Crystal  Space group  System  Theory  Remark  Result
Sn2TeSe6  P-31m  -  evGW0@r2SCAN  -  theoretical minimum direct band gap 1.668 eV
Pt3Ge  I4/mcm, no. 140  external pressure of 6 GPa  r2SCAN meta-GGA  -  relative change in volume ΔV/V_0 -2.472 %
CoCuO4  I41md, no. 109  external pressure of 12 GPa  r2SCAN meta-GGA  -  mean atomic volume 8.5 Å^3/atom
Ag5Si  C2/m, no. 12  -  DFT (PBEsol)  -  electronic density of states near the Fermi level (within about 0.2 eV) 0.256 states/eV per atom
In3Ga4Sb4As3  R3m, no. 160  biaxial ε_∥ = +2.4%, (0001) plane  SG4  -  mean atomic volume 29.3 Å^3/atom
antiperovskite Cr3SnN  -  -  HSE12  -  magnetic moment 0.00 μB/atom
BaMgAsH  P4/nmm, no. 129  -  DFT (PBEsol)  without LO-TO splitting  highest optical phonon frequency at Γ 807 cm^-1
Sc2Ag  I4/mmm, no. 139  -  MACE-MPA-0 (machine-learned potential)  -  B_0 54 GPa